DFT results

| crystal | symmetry | case | functional | remark | result |
|---|---|---|---|---|---|
| Li2 Nb1 Se6 Ta1 | R3, #146 | - | HISS+SOC | - | theoretical bandgap energy 1.28 eV |
| Y2C electride | - | - | PET-OMAD-S (machine-learned potential) | - | lowest optical phonon frequency at Γ (imaginary shown as negative) 128.6 1/cm |
| Cu2 Se2 Si1 Te2 Zn1 | Fmm2, #42 | - | GW (G0W0 from HSE06) | - | theoretical minimum direct band gap 1.141 eV |
| La3 Ni4 Y1 | Cm, #8 | - | DFT (LDA) | - | density of states within about 0.4 eV of the Fermi energy 0.818 states/eV per atom |
| Bi2 La2 P1 Sb1 Y2 | P2/m, #10 | -2.4% biaxial strain in the (100) plane | PET-MAD-S 1.6 (machine-learned potential) | without LO-TO splitting | maximum zone-center phonon frequency (no LO-TO splitting) 225 1/cm |
| C1 Ge1 Pb4 | Cm, #8 | - | mBEEF | - | average volume per atom 29.6 Å³/atom |
| Hf1 S6 Sn1 Zr1 | Cm, #8 | - | rVV10 | - | directionally averaged hole effective mass (harmonic mean) 0.621 m_0; Hill shear modulus 20.77 GPa; E_Hill 52.42 GPa; highest Γ-point phonon frequency of the simulation cell 320.4 1/cm; mixing energy relative to Hf2SnS6 and Zr2SnS6 in the C2/m structure 0.179 meV per atom; isotropic Poisson ratio (VRH) 0.262 |
| Ir2 La2 Ni1 | Immm, #71 | - | SCAN | - | density of states within about 0.2 eV of the Fermi energy 0.457 states/eV per atom |
| H6 La1 Rh1 | R-3m, #166 | - | DFT-r2SCAN | - | directionally averaged hole effective mass (harmonic mean) 0.423 m_0; Hill shear modulus 45.04 GPa; E_Hill 111.4 GPa; second-order elastic constant C11 147.5 GPa; second-order elastic constant C12 39.84 GPa |
| Cr1 Ga1 Mn2 | Fm-3m, #225 | +2.4% biaxial strain in the (001) plane | PET-OMat-S (machine-learned potential) | without LO-TO splitting | maximum zone-center phonon frequency (no LO-TO splitting) 259 1/cm |
| Au1 F2 | Cmce, #64 | +2% uniaxial strain along [001] | BEEF-vdW | doubtful: it relaxed to a cell whose proportions differ from the given one's by over 8% | average volume per atom 18.2 Å³/atom |
| S1 Se2 Te1 Zn4 | I-4, #82 | - | TPSSh | - | theoretical bandgap energy 2.16 eV |